compound; system; theory; remark; log10 of the Ru(0001)/SiO2 uptake rate ratio at 150 °C; log10 of the Ru(0001)/SiO2 uptake rate ratio at 250 °C
bare Ru(0001) surface relative to amorphous SiO2 with 4.1 OH nm⁻²; "initial uptake of tricarbonyl(1,3-cyclohexadiene)ruthenium after the inhibitor acetic acid (100 Pa; a layer with a one-molecule gap in each cell wherever it stays), precursor at 10 Pa"; transition-state theory on r²SCAN+rVV10 (no better than guessing on published processes); "this method missed its lab check on sticking probabilities; first steps on ideal surfaces, not a film's selectivity; one patch of a glass that a learned potential made; the slab has a lower form; this approach missed its lab check on selectivity; uptake on Ru(0001) is rough"; -6.5; -6.0